DFT results

According to LDA (VWN), trigonal AlCuAg [P3m1, No. 156] (P = 9 GPa) has a computed band gap of 0.00 eV. According to DFT-r2SCAN, rhombohedral B13Ge2 [R-3m, No. 166] has a computed band gap of 0.00 eV. According to HSE06@PBE, an atomically thin sheet of Sb2SSeI2 has a computed band gap of 2.33 eV. According to GLLB-SC, monoclinic Ta2ScAlO8 [P2, No. 3] (P = 12 GPa) has a computed band gap of 6.54 eV.